[r2SCAN] Hg2Zn2S3Se (Cm), (010) surface, 8.0 Å film: ionization energy = 6.08 eV